Calculated properties

LuCoC2 (space group Amm2), +1.5% shear strain between [001] and [010] | HSE06 (remark: doubtful: the differences between the cells may be largely numerical noise or rounding; without LO-TO splitting) | highest zone-center phonon frequency 1384 cm⁻¹
CdI2-type VI2 (space group P-3m1), +3% uniaxial strain along [1-100] | rVV10 (remark: without LO-TO splitting) | highest zone-center phonon frequency 188 cm⁻¹
NiSnF6 (space group R-3), -1% uniaxial strain along [0001] | GGA-PBEsol (remark: without LO-TO splitting) | highest zone-center phonon frequency 577 cm⁻¹
TeOCl2 (space group Pca21) | HSE06+D3(BJ) (remark: doubtful: it relaxed to a cell whose proportions differ from the given one's by over 8%; without LO-TO splitting) | highest zone-center phonon frequency 765 cm⁻¹